Simulation summary

tetragonal barium bismuth oxide Ba₄Bi₂O in I4/mmm
functional: HSE12+SOC
calculated VBM–CBM gap: 0.7 eV

orthorhombic titanium carbide TiC in Immm, on the lattice of TiB
functional: PBEsol+DMFT
calculated VBM–CBM gap: 0.0 eV

triclinic I₈Br₃Cl in P1
functional: DD-r2SCANH
calculated VBM–CBM gap: 2.6 eV

orthorhombic cadmium sulfide CdS in Pmmn
functional: GGA-PBEsol
calculated VBM–CBM gap: 1.1 eV
measured: CdS (phase not stated): band gap = 2.4 eV (bulk crystal)

hexagonal GeC in P6₃mc, on the lattice of SiC
functional: N12
calculated VBM–CBM gap: 2.5 eV

Cd4ZnSeTe4 in I-4m2, -0.75% biaxial strain in the (001) plane
functional: r2SCAN0
calculated VBM–CBM gap: 2.4 eV

monoclinic Ca₄Sr₂TeSe₅ in C2, +1.12% shear strain between [100] and [010]
functional: GGA-PBEsol
calculated VBM–CBM gap: 1.8 eV

Ti₂CSi MAX phase, +1.5% biaxial strain in the (0001) plane
functional: HSE06 hybrid DFT
calculated VBM–CBM gap: 0.0 eV

orthorhombic barium oxide BaO₂ in Cmcm
functional: GAM
remark: doubtful: it relaxed to a cell whose proportions differ from the given one's by over 8%
calculated VBM–CBM gap: 2.2 eV

orthorhombic Mo₃Ge₂Si₄ in C222
functional: HSE06 hybrid DFT
calculated VBM–CBM gap: 0.4 eV

monoclinic Ga₂Ag₂TeS₃ in C2
functional: evGW0@r2SCAN
calculated VBM–CBM gap: 2.0 eV

rhombohedral YCsTeSe in R3m
functional: HSEsol
calculated VBM–CBM gap: 2.1 eV

orthorhombic lutetium ruthenium rhodium boride LuRu₂RhB₂ in Cmmm
functional: BLYP
calculated VBM–CBM gap: 0.0 eV

CaAg2SeTe in P3m1
functional: HSE03
calculated VBM–CBM gap: 1.1 eV

Ti2MoSi2 in C2/m, on the lattice of Ti2MoAl2
functional: HSE06 hybrid DFT
calculated VBM–CBM gap: 0.0 eV

trigonal GeSi₅C₆ in P3m1, on the lattice of SnSi5C6
functional: evGW0@PBEsol
calculated VBM–CBM gap: 2.6 eV